First-principles data

## B at the Σ7 [1̄11] symmetric tilt boundary with a (321) boundary plane in bcc Mo, 0.93 nm² per solute atom
DFT-r2SCAN results
remark: only its sign was checked against measurements
solute-induced change in the work of separation per solute atom in the Rice-Wang model, lowest-energy site on either fracture surface (negative = embrittling): 0.60 eV
change in work of separation per unit area (solute at its most stable site on either fracture surface): 0.10 J/m2

## Cl at the fcc Cu Σ27(115)[11̄0] symmetric tilt grain boundary, 1.00 nm² per solute atom
RPBE results
remark: only its sign in r2SCAN was checked against measurements
Δ(2γ_int) per solute atom in the Rice-Wang model, solute in the as-cleaved position (negative = embrittling): -2.76 eV

## F at the fcc Ir Σ9 (221)[11̄0] symmetric tilt GB, 0.89 nm² per solute atom
DFT-PBEsol results
remark: only its sign in r2SCAN was checked against measurements
Δ(2γ_int) per solute atom in the Rice-Wang model, solute in the as-cleaved position (negative = embrittling): -1.97 eV

## C impurity at the (112̄4) symmetric tilt boundary with [11̄00] tilt axis in hexagonal close-packed Ru, 0.65 nm² per solute atom
DFT-r2SCAN results
remark: only its sign was checked against measurements; the host has moments that may be an artifact
solute-induced change in the work of separation per solute atom in the Rice-Wang model, lowest-energy site on either fracture surface (negative = embrittling): -0.39 eV
change in work of separation per unit area (solute at its most stable site on either fracture surface): -0.10 J/m2

## interstitial N at the metastable form of the coincidence interface of RuAl(110) with O-terminated α-quartz SiO2(0001), interfacial solute density of one atom per 1.26 nm², 10:6 surface cells in coincidence at 0°, SiO₂ side strained by 1.1% and -1%
DFT-PBEsol results
remark: the same calculation in r2SCAN missed its lab check; an idealized interface, with no sites tried inside the SiO2; the partner has distorted; the clean interface may be only metastable; the interface was relaxed in a higher electronic state; the conductor would break within itself first; the fracture surfaces are metastable; the bare oxygen-rich face may have a lower form
Rice-Wang ΔW_sep per solute, solute retained on the cleaved RuAl surface (< 0 embrittling): 0.18 eV

## Ta at the Ru(0001)/TiN(001) coincidence interface, interfacial solute density of one atom per 1.01 nm², 16:11 surface cells in coincidence at 4.3°, TiN side strained by 3.1% and -0.2%
RPBE results
remark: the same calculation in r2SCAN missed its lab check; an idealized interface, with no sites tried inside the TiN
Rice-Wang ΔW_sep per solute, solute retained on the cleaved TiN surface (< 0 embrittling): 4.86 eV

## Cl at the coincidence interface of Ru(0001) with Al-terminated α-Al2O3(0001), one solute atom per 0.76 nm², matched at 3:1 surface cells, rotated by 30°, Al2O3 strained by -1.6% and -1.6%
DFT-r2SCAN results
remark: this method missed its lab check; an idealized interface, with no sites tried inside the Al2O3; the cell's two interfaces act on each other across the thin layer; a lower structure may exist
Rice-Wang ΔW_sep per solute, solute retained on the cleaved Al₂O₃ surface (< 0 embrittling): -2.62 eV
segregation-induced change in W_sep per unit area (solute staying on the Al₂O₃ fracture surface): -0.55 J/m2

## B_Si at the (114)[11̄0] symmetric tilt grain boundary in C11b MoSi₂, 0.81 nm² per solute atom
RPBE results
remark: not checked against measurements; the fracture surfaces are metastable
solute-induced change in the work of separation per solute atom in the Rice-Wang model, lowest-energy site on either fracture surface (negative = embrittling): 0.33 eV

## F at the Σ9 (114)[1-10] symmetric tilt grain boundary in fcc Rh, one solute atom per 1.23 nm²
RPBE results
remark: only its sign in r2SCAN was checked against measurements; the fracture surfaces are metastable
solute-induced change in the work of separation per solute atom in the Rice-Wang model, lowest-energy site on either fracture surface (negative = embrittling): -3.45 eV

## Si-site C at the coincidence heterointerface of CoSi₂(111) (Si termination) with TaN(0001) (WC prototype, Ta termination), interfacial solute density of one atom per 0.86 nm², 7:12 surface cells in coincidence at 10.9°, TaN side strained by -2.2% and -2.2%
DFT-PBEsol results
remark: the same calculation in r2SCAN missed its lab check; an idealized interface, with no sites tried inside the TaN; the conductor would break within itself first
Rice-Wang ΔW_sep per solute, solute retained on the cleaved CoSi₂ surface (< 0 embrittling): 1.60 eV

## S at the fcc Ag Σ9 (221)[11̄0] symmetric tilt GB, 0.76 nm² per solute atom
DFT-r2SCAN results
remark: only its sign was checked against measurements
solute-induced change in the work of separation per solute atom in the Rice-Wang model, lowest-energy site on either fracture surface (negative = embrittling): -0.95 eV
change in work of separation per unit area (solute at its most stable site on either fracture surface): -0.20 J/m2

## Co substituting for Al at the Σ3 (111)[1-10] symmetric tilt grain boundary in CsCl-type NiAl, one solute atom per 0.57 nm²
DFT-r2SCAN results
remark: not checked against measurements
solute-induced change in the work of separation per solute atom in the Rice-Wang model, lowest-energy site on either fracture surface (negative = embrittling): -0.04 eV
change in work of separation per unit area (solute at its most stable site on either fracture surface): -0.01 J/m2
solute segregation energy to the free surface of NiAl, substitutional bulk reference, most favourable site on either fracture surface (negative favours segregation): -0.11 eV

## Si-site Sb at the (101) twin boundary in the C54 phase of TiSi₂, solute coverage of one atom per 0.80 nm², a < b < c setting
RPBE results
remark: not checked against measurements
solute-induced change in the work of separation per solute atom in the Rice-Wang model, lowest-energy site on either fracture surface (negative = embrittling): -1.97 eV

## carbon at the coincidence-lattice interface of molybdenum (110) with the tantalum-terminated (0001) face of WC-type TaN, interfacial solute density of one atom per 1.05 nm², 15:14 surface cells in coincidence at 0.4°, TaN side strained by 1.4% and -0.7%
DFT-r2SCAN results
remark: this method missed its lab check; an idealized interface, with no sites tried inside the TaN; the host has moments that may be an artifact
Rice-Wang change in cleavage work per impurity atom (negative when embrittling), impurity left on the Mo side of the cleaved interface: 0.62 eV
segregation-induced change in ideal work of fracture per unit area, solute ending up on the Mo fracture surface: 0.09 J/m2

## Pb at the Σ5 symmetric tilt grain boundary on the (310) plane with [001] tilt axis in fcc Au, 0.54 nm² per solute atom
RPBE results
remark: only its sign in r2SCAN was checked against measurements
solute-induced change in the work of separation per solute atom in the Rice-Wang model, lowest-energy site on either fracture surface (negative = embrittling): -0.37 eV

## Cl substituting for Si at the coincidence interface of tetragonal WSi2(110) with Si-terminated 3C-SiC(111), interfacial solute density of one atom per 0.71 nm², 4:9 surface cells in coincidence at 0.2°, SiC side strained by -1.7% and -2.5%
RPBE results
remark: the same calculation in r2SCAN missed its lab check; an idealized interface, with no sites tried inside the SiC
Rice-Wang ΔW_sep per solute, solute retained on the cleaved WSi₂ surface (< 0 embrittling): -2.20 eV

## Si substituting on the Cu site at the (211) twin interface in the θ phase CuAl₂, 0.74 nm² per solute atom
RPBE results
remark: not checked against measurements
solute-induced change in the work of separation per solute atom in the Rice-Wang model, lowest-energy site on either fracture surface (negative = embrittling): -0.53 eV

## interstitial O at the coincidence interface of tetragonal MoSi2(110) with TiN(001), interfacial solute density of one atom per 1.06 nm², 6:12 surface cells in coincidence at 1.7°, TiN side strained by 2.7% and -3.8%
RPBE results
remark: the same calculation in r2SCAN missed its lab check; an idealized interface, with no sites tried inside the TiN
Rice-Wang ΔW_sep per solute, solute retained on the cleaved TiN surface (< 0 embrittling): -1.15 eV

## S_Al substitution at the CSL Σ3 (112)[11̄0] symmetric tilt boundary in Al₃Sc with the L1_2 structure, 1.64 nm² per solute atom
RPBE results
remark: not checked against measurements; the cut leaves faces that lie above the crystal's plain ones
Δ(2γ_int) per solute atom in the Rice-Wang model, solute in the as-cleaved position (negative = embrittling): -1.34 eV

## Co at the coincidence interface of Cu(111) with β-Si3N4(0001), one solute atom per 0.50 nm², matched at 9:1 surface cells, rotated by 0°, Si3N4 strained by -0.3% and -0.3%
RPBE results
remark: the same calculation in r2SCAN missed its lab check; an idealized interface, with no sites tried inside the Si3N4; the conductor would break within itself first; the fracture surfaces are metastable; includes a transfer of charge that parted faces wouldn't have
Rice-Wang ΔW_sep per solute, solute retained on the cleaved Si₃N₄ surface (< 0 embrittling): 0.56 eV

## P substituting for Al at the coincidence interface of Al3Sc(111) with N-terminated TiN(111), one solute atom per 0.87 nm², matched at 1:4 surface cells, rotated by 0°, TiN strained by -3.4% and -3.4%
RPBE results
remark: the same calculation in r2SCAN missed its lab check; an idealized interface, with no sites tried inside the TiN; the conductor would break within itself first
Rice-Wang ΔW_sep per solute, solute retained on the cleaved Al₃Sc surface (< 0 embrittling): -0.84 eV

## interstitial B at the coincidence interface of C54 TiSi2(001) with bcc Ta(110), 1 solute atom per 1.18 nm², 6:15 surface cell match, 10.7° rotation, Ta strained by 1.6% and 0.2%, a < b < c setting
DFT-PBEsol results
remark: the same calculation in r2SCAN missed its lab check; an idealized interface, with no sites tried inside the Ta; the conductor would break within itself first
Rice-Wang change in cleavage work per impurity atom (negative when embrittling), impurity left on the Ta side of the cleaved interface: 0.24 eV

## F at the Ir/TiN coincidence phase boundary with (111) planes facing each other and N-terminated TiN, interfacial solute density of one atom per 1.02 nm², 16:13 surface cells in coincidence at 13.9°, TiN side strained by 0.8% and 0.8%
DFT-r2SCAN results
remark: this method missed its lab check; an idealized interface, with no sites tried inside the TiN
Rice-Wang change in cleavage work per impurity atom (negative when embrittling), impurity left on the Ir side of the cleaved interface: -1.03 eV
segregation-induced change in ideal work of fracture per unit area, solute ending up on the Ir fracture surface: -0.16 J/m2

## N occupying an interstitial site at the coincidence-site-lattice (CSL) interface of tetragonal WSi₂(110) and WC-structured TaN(0001) with Ta termination, interfacial solute density of one atom per 0.71 nm², 4:9 surface cells in coincidence at 0.2°, TaN side strained by 3.1% and 2.3%
DFT-r2SCAN results
remark: this method missed its lab check; an idealized interface, with no sites tried inside the TaN; the host has moments that may be an artifact; the conductor would break within itself first
Rice-Wang ΔW_sep per solute, solute retained on the cleaved WSi₂ surface (< 0 embrittling): -0.20 eV
segregation-induced change in W_sep per unit area (solute staying on the WSi₂ fracture surface): -0.05 J/m2

## Pd at the coincidence interface of Cu(111) with bcc Ta(110), areal solute density 1/0.78 nm⁻², commensurate 14:10 surface cells, θ = 10.2°, ε(Ta) = 3.1%, -2.7%
DFT-r2SCAN results
remark: this method missed its lab check; an idealized interface, with no sites tried inside the Ta; the conductor would break within itself first
Rice-Wang change in cleavage work per impurity atom (negative when embrittling), impurity left on the Ta side of the cleaved interface: -0.35 eV
segregation-induced change in ideal work of fracture per unit area, solute ending up on the Ta fracture surface: -0.07 J/m2

## Co substituting for Al at the Σ3 (112)[1-10] symmetric tilt grain boundary in CsCl-type RuAl, one solute atom per 0.87 nm²
DFT-PBEsol results
remark: not checked against measurements
Δ(2γ_int) per solute atom in the Rice-Wang model, solute in the as-cleaved position (negative = embrittling): 0.44 eV

## phosphorus at the coincidence-lattice interface of rhodium (111) with the tantalum-terminated (0001) face of WC-type TaN, interfacial solute density of one atom per 1.00 nm², 16:13 surface cells in coincidence at 13.9°, TaN side strained by 1.5% and 1.5%
DFT-r2SCAN results
remark: this method missed its lab check; an idealized interface, with no sites tried inside the TaN; the host has moments that may be an artifact; the conductor would break within itself first
Rice-Wang ΔW_sep per solute, solute retained on the cleaved TaN surface (< 0 embrittling): -1.70 eV
segregation-induced change in W_sep per unit area (solute staying on the TaN fracture surface): -0.27 J/m2

## B at the coincidence interface of Rh(111) with N-terminated TiN(111), one solute atom per 1.00 nm², matched at 16:13 surface cells, rotated by 13.9°, TiN strained by -0.4% and -0.4%
RPBE results
remark: the same calculation in r2SCAN missed its lab check; an idealized interface, with no sites tried inside the TiN
Rice-Wang change in cleavage work per impurity atom (negative when embrittling), impurity left on the Rh side of the cleaved interface: -0.09 eV

## interstitial N at the coincidence interface of RuAl(110) with Ta-terminated WC-type TaN(0001), one solute atom per 1.51 nm², matched at 6:10 surface cells, rotated by 24.7°, TaN strained by 1.6% and -0.5%
DFT-PBEsol results
remark: the same calculation in r2SCAN missed its lab check; an idealized interface, with no sites tried inside the TaN; the conductor would break within itself first
Rice-Wang ΔW_sep per solute, solute retained on the cleaved TaN surface (< 0 embrittling): -1.56 eV

## Sb substituting for Si at the Σ3 (112)[11̄0] symmetric tilt boundary in fluorite CoSi₂, 1.04 nm² per solute atom
DFT-PBEsol results
remark: not checked against measurements; the fracture surfaces are metastable
Δ(2γ_int) per solute atom in the Rice-Wang model, solute in the as-cleaved position (negative = embrittling): -1.38 eV

## oxygen interstitial at the coincident-site interface joining RuAl(110) to the Si-terminated 3C-SiC(111) face, interfacial solute density of one atom per 1.64 nm², 13:20 surface cells in coincidence at 16.1°, SiC side strained by 0.8% and -1.3%
RPBE results
remark: the same calculation in r2SCAN missed its lab check; an idealized interface, with no sites tried inside the SiC
Rice-Wang ΔW_sep per solute, solute retained on the cleaved RuAl surface (< 0 embrittling): 0.01 eV

## tantalum at the coincidence-lattice interface of copper (111) with the nitrogen-terminated (0001) face of WC-type TaN, interfacial solute density of one atom per 0.66 nm², 4:3 surface cells in coincidence at 30°, TaN side strained by -0.6% and -0.6%
DFT-PBEsol results
remark: the same calculation in r2SCAN missed its lab check; an idealized interface, with no sites tried inside the TaN; the two sides sheared, so it depends on the coverage; the fracture surfaces are metastable
Rice-Wang ΔW_sep per solute, solute retained on the cleaved TaN surface (< 0 embrittling): -0.33 eV